{"formula": "hexagonal La2O3", "sg": "P-3m1", "case": "Zn on La's site, net spin 2 μB at charge +1 and 1 μB at charge 0", "xc": "hybrid DFT (HSE06)", "remark": "the same atoms are lower as another defect; the host also self-traps holes; such energies were too low in their lab check", "vertical photoionization energy (hole release from charge +1) [eV]": 1.79}